Computed values

amorphous HfAl2O5, reaction Hf-O + NH3 → Hf-NH2 + H-O of one molecule with one Hf-O bond, lowest found in a search over such bonds | PBE0-D3(BJ) on r²SCAN+rVV10 geometries (remark: the same calculation in r2SCAN+rVV10 missed its lab check on reaction energies; a learned potential made the glass; the search is unsure in glasses with a metal) | reaction energy (from the free gas and the empty glass, negative if favourable): -0.58 eV
Ru(0001) (clean), band of the symmetric Ru-N stretch of N bonded to two C and two Ru (mixed with the motion of the slab's own bonds; one mode per cell) at the reacting site before the step NMe2* → NMe* + CH3* (earlier: NMe2 is adsorbed alone), A$_{cell}$ = 1.0 nm² | r²SCAN+rVV10 | mean length of the stretching bonds: 2.136 Å | Cartesian force constant between the bond's two atoms (along the bond): 5.3 eV/Å² | share of the named motion in the band: 41 %